r2SCAN+rVV10 run on Rb2Cd2Te2Se (C2/m) finished: mean Bader basin volume V_Bader of Rb = 30.6 Å³, mean Bader basin volume V_Bader of Cd = 23.2 Å³, mean Bader basin volume V_Bader of Te = 51.8 Å³, mean Bader basin volume V_Bader of Se = 39.4 Å³